DFT results

According to DFT (r2SCAN), tetragonal Ti-Cu-Au compound Ti₂CuAu (P4mm) has a permittivity at 633 nm (ε1) of 4.5 and a permittivity at 633 nm (ε2) of 33.
According to DFT (r2SCAN), tetragonal Ca₂InSbN (P4/mmm) has a permittivity at 633 nm (ε1) of 15 and a permittivity at 633 nm (ε2) of 11.